Simulation summary

| compound | space group | system | theory | electron work function [eV] |
|---|---|---|---|---|
| SrLa₂(10-11) surface | P-3m1 | 12.4 Å slab | vdW-DF-C09 | 1.69 |